compound  system  functional  remark  result
HfO2 in the polar orthorhombic Pca2₁ phase with Al on 6.25% of the cation sublattice, layered by filling adjacent cation planes ⊥ b in turn, and charge-compensating vacancies on 1.56% of O sites  σ = 0, Hf30Al2O63 supercell  DFT-HSE06  not checked against measurements  calculated band gap (counting any defect levels) 5.6 eV
wurtzite-type ZnO  film orientation (0001), biaxial strain ε = -3%  G0W0@r2SCAN on r2SCAN+rVV10 geometries  the same calculation in HSE06 missed its lab check; an electronic state is unsure  calculated band gap 3.0 eV
P42/nmc tetragonal Hf0.5Zr0.5O2, Sc on 12.5% of cation sites, compensating O vacancies on 3.12% of O sites  fully relaxed, single Hf14Zr14Sc4O62 SQS  HSE06 on r2SCAN+rVV10 geometries  not checked against measurements  calculated band gap (counting any defect levels) 5.7 eV
layered hexagonal Al0.67Sc0.33N doped with 12.5 cat% La, held flat  fully relaxed, single Al26Sc16La6N48 SQS  HSE06 on r2SCAN+rVV10 geometries  this method missed its lab check  calculated band gap (counting any defect levels) 2.3 eV
strontium-doped monoclinic HfO2 (P21/c) with a dopant cation fraction of 6.25%, compensating oxygen vacancies at a site fraction of 3.12% and the dopants filling neighboring cation planes one by one along the polar phase's c direction  σ = 0, Hf30Sr2O62 supercell  DFT-HSE06  not checked against measurements  calculated band gap (counting any defect levels) 5.6 eV
monoclinic (P21/c) HfO2 with Al on 6.25% of the cation sites and Ta on 6.25% of the cation sites  stress-free, one quasi-random Hf28Al2Ta2O64 cell  r2SCAN+rVV10  not checked against measurements  calculated band gap (counting any defect levels) 4.1 eV
Hf0.5Zr0.5O2:Ca (Pca2₁, 3.12% cation-site substitution, 1.56% of O sites vacant for charge balance)  (111) film, biaxial strain ε = -3%, one quasi-random cation arrangement in a Zr16Hf15CaO63 cell  HSE06 on r2SCAN+rVV10 geometries  not checked against measurements  calculated band gap (counting any defect levels) 5.2 eV
cubic rocksalt (B1) Al0.67Sc0.33N with 8.33% lanthanum substitution on the cation sublattice  fully relaxed, single Al28Sc16La4N48 SQS  HSE06 on r2SCAN+rVV10 geometries  this method missed its lab check  calculated band gap (counting any defect levels) 2.3 eV
antipolar o-HfO2 (Pbca) with 3.12% Ba cation substitution compensated by 1.56% vacancies on the O sublattice  in-plane cell vectors of the polar phase's (111) plane scaled by -1% biaxial strain, own orientation of lowest energy, one special quasi-random Hf31BaO63 cell  DFT-r2SCAN  not checked against measurements  calculated band gap (counting any defect levels) 4.7 eV
layered hexagonal (held flat) GaN with Mg on 25% of the cation sites and Nb on 12.5% of the cation sites  stress-free, one quasi-random Ga30Mg12Nb6N48 cell  DFT (LDA)  the same calculation in HSE06 missed its lab check  calculated band gap (counting any defect levels) 1.0 eV
rocksalt (RS) Al0.67Sc0.33N supercell with 6.25 substitutional Ca atoms per 100 cation sites and 2.08 compensating vacancies per 100 N sites  fully relaxed, single Al29Sc16Ca3N47 SQS  DFT (LDA)  the same calculation in HSE06 missed its lab check  calculated band gap (counting any defect levels) 0.6 eV
wurtzite-structure AlN containing 25 at.% magnesium and 8.33 at.% molybdenum relative to total cations  fully relaxed, single Al32Mg12Mo4N48 SQS  DFT (LDA)  the same calculation in HSE06 missed its lab check  calculated band gap (counting any defect levels) 0.1 eV
GaS monolayer on a polar CuInP2S6 monolayer  GaS on the polar layer's Cu-bearing face, √3×√3 on 1×1 cells twisted by 30°, polar layer strained to fit with its dipole pointing at the interface  HSE06 on r2SCAN+rVV10 geometries  not checked against measurements  calculated band gap 2.7 eV
(010)-oriented 180° domain boundary in polar orthorhombic HfO2, space group Pca2_1  tetragonal pattern unchanged across the wall, polar layers lined up, nonpolar axes a and b strained by -1.5% and 0%, respectively  HSE06 on r2SCAN+rVV10 geometries  not checked against measurements  calculated band gap (of a single domain, on the supercell's k-mesh) 6.1 eV; calculated band gap (with the walls, on the supercell's k-mesh) 6.0 eV; upward shift of the valence band top from its single-domain position 0.13 eV; conduction band offset relative to a single domain 0.02 eV
antipolar orthorhombic (Pbca) ZrO2 with Zn on 3.12% of the cation sites and compensating vacancies on 1.56% of the O sites  stress-free, one quasi-random Zr31ZnO63 cell  HSE06 on r2SCAN+rVV10 geometries  not checked against measurements  calculated band gap (counting any defect levels) 5.1 eV
rutile-type TiO2 with 1 substitutional Mg on the Ti sublattice and 1 vacancy on the O sublattice per 8-formula-unit cell  coherent epitaxial (110) film on MoO2, most stable of the arrangements tested, P1 structure  r2SCAN+rVV10  not checked against measurements; for one orientation of the dopants  calculated band gap 2.8 eV